Simulation summary

At the optB88-vdW level, V (space group Im-3m) (remark: has imaginary modes) shows a percentage deviation of the relaxed volume from the rev-vdW-DF2 result of 0.9 %.
According to RPBE, black phosphorus has a percentage deviation of the relaxed volume from the rev-vdW-DF2 result of 51.7 %.
According to RPBE, hcp Hf (space group P63/mmc) has a percentage deviation of the relaxed volume from the rev-vdW-DF2 result of 5.2 %.
At the optB88-vdW level, B20 cobalt monosilicide shows a percentage deviation of the relaxed volume from the rev-vdW-DF2 result of 1.4 %.
According to r2SCAN+rVV10, orthorhombic nickel monosilicide (space group Pnma) has a percentage deviation of the relaxed volume from the rev-vdW-DF2 result of -2.7 %.
At the r2SCAN+rVV10 level, bcc tantalum shows a percentage deviation of the relaxed volume from the rev-vdW-DF2 result of -0.5 %.
At the optB88-vdW level, B2 RuAl (space group Pm-3m) shows a percentage deviation of the relaxed volume from the rev-vdW-DF2 result of 0.9 %.